DFT results

With HSE06 ΔSCF on r2SCAN geometries, we obtain for an In atom (neighbours O at 1.99, 2.12 and 2.20 Å; H at 1.81 Å; nearest metal Ga at 3.17 Å; 1.81 Å from the defect) at an O vacancy holding one H (charge +1; as H on metal; the missing O was bonded to 3 In and 1 Zn; nearest metals In at 2.1 Å, In at 2.3 Å, In at 2.4 Å, Zn at 2.4 Å and Zn at 3.0 Å) in InGaZnO4 in the amorphous phase (remark: not checked against measurements; a learned potential made the glass; without the cell's charged background, about 0.2 eV higher per unit of positive charge) an In 3d core-level shift (CLS) from the mean In binding energy in the pristine film of 0.13 eV.